tetragonal InCuZrHf (P4mm, #99) by DFT-r2SCAN -> formation energy -0.21 eV/atom